First-principles data

compound & case & functional & remark & result \\
\hline
cyclic CH(SiI$_3$)CHCHCHCH adsorbed on Si-terminated NbSi$_2$(10-12) & - & optB88-vdW//rev-vdW-DF2 & the same calculation in rev-vdW-DF2 missed its lab check & ΔE$_{ads}$ (negative for stable adsorption) -1.52 eV; formation energy referenced to gas-phase HI, SiH$_4$, CH$_4$ and H$_2$ 2.19 eV \\
gaseous RuFCl2 & name: dichlorofluororuthenium & r2SCAN-D4//ωB97X-D3(BJ) & not checked against measurements; a ground state's spin is unsure & first adiabatic ionization energy 9.58 eV \\